Compound; Symmetry; Case; Method; Result; expt.
hexagonal Pb2Hf5N4; P-6m2; -; DFT-r2SCAN; computed band gap E_g 0.00 eV; -
monoclinic Ni15InAlSi7O32; Cm; -; r2SCAN+U; computed band gap E_g 3.32 eV; -
triclinic ordered Hf0.25Zr0.75SnO3; P1; -; HSEsol; formation energy per atom -2.70 eV/atom; -
orthorhombic Co3Ga4; Amm2; (001) face, slab: large; DFT-r2SCAN; "r²SCAN ΔE_ads(C) 2.48 eV; r²SCAN ΔE_ads(O) -0.57 eV; carbon adsorption energy minus oxygen adsorption energy with the r2SCAN meta-GGA functional 3.05 eV"; -
trigonal Ba2XeO6; P-3m1; -; DFT-HSE06; "computed E_g (direct) 3.78 eV; computed SOC-corrected band gap 3.74 eV"; -
NiW4Mo3S14; R3; -; r2SCAN+rVV10; compression modulus 79 GPa; -
tetragonal RaBa3SrO(O2)4; P4/nmm; -; DFT-r2SCAN; formation energy per atom -2.17 eV/atom; -
hexagonal tantalum disulphide (TaS2); P-6c2; -; optB88-vdW; "mass density 6.63 g/cm^3; energy above the lowest-energy combination of other phases 13 meV/atom; DOS at E_F 0.79 per eV per atom"; TaS2 (phase not stated): density 6.9 g/cm³